* diffusion of subsurface H toward the Al-terminated Al3Ta(110) surface, the most weakly bound atom of an adsorbed layer of 10.0 H atoms/nm² (7 per cell), with the others left on the surface, from its most stable site up to 2.15 Å deep to that on the surface, no tunneling: BEEF-vdW + harmonic transition-state theory on rescaled rev-vdW-DF2 geometries and vibrations (remark: not checked against measurements) log10 of the rate constant in s⁻¹ (200 °C) 10.9, log10 of the rate constant in s⁻¹ (300 °C) 11.3, log10 of the rate constant in s⁻¹ (400 °C) 11.5
* zinc-blende GaP (space group F-43m), Mo on Ga's site: HSE06 (remark: less sure for a partly filled d or f shell) transition level above valence band (+1/0) 0.89 eV, transition level below conduction band (+1/0) 1.37 eV, transition level above valence band (0/-1) 1.44 eV, transition level below conduction band (0/-1) 0.82 eV
* interstitially dissolved N at the (114)[1-10] symmetric tilt boundary in C11b WSi2, 1 solute atom per 0.82 nm²: RPBE (remark: not checked against measurements) segregation energy from an interstitial site in bulk WSi2 (negative if bound) (most stable site) -2.17 eV
* electron-induced cleavage of a free Si(GeH3)F3 molecule into neutral SiF3, the GeH3⁺ fragment ion and 2 outgoing electrons: CCSD(T)//ωB97X-D3(BJ) (remark: not checked against measurements) thermochemical threshold energy at 0 K 11.40 eV